PBEsol+DMFT predicts that Sr2MnGe2O7 melilite has a max. long-lived d moment (PM state) of 4.827 μ_B and a maximum short-time (τ = 0) d-shell moment of 4.844 μ_B.

HISS predicts that a sheet of Hf3SnS8 in P2/m (2 layers) has a CBM depth below vacuum of 5.53 eV.

LDA predicts that Na3LiH4Se4 in P2 has an electron effective mass of 0.34 m_e.

r2SCAN predicts that the (10-10) surface of LaNi2In in R-3m (film 7.7 angstroms in thickness) has a ⟨dNN⟩ of 2.576 Å, a separation of the film's two opposite outermost atomic planes of 6.494 Å and a closest atom–atom distance of 2.390 Å.

SevenNet-l3i5 (machine-learned potential) gives Pd3Cu2In in Cmmm (remark: doubtful: it relaxed to a cell whose proportions differ from the given one's by over 8%) a ΔEf of -0.32 eV per atom.

r2SCAN predicts that a neutral tin antisite on the magnesium site (next to 1 Ga, 10 Mg and 1 Sn) in Mg14GaSn in P-6m2 (32-atom host supercell) has a density of states within about 0.4 eV of the Fermi energy of 0.385 states/eV per atom.

PBEsol+DMFT gives the (010) surface of HNiOCl in R3m (film 4.9 angstroms in thickness) a calculated bandgap of 4.58 eV.

BEEF-vdW gives the (11-20) surface of Sc2C in R-3m (film 13.2 angstroms in thickness) (remark: doubtful: it includes the strain energy of another functional's geometry) an E_surf of 1.72 J m-2.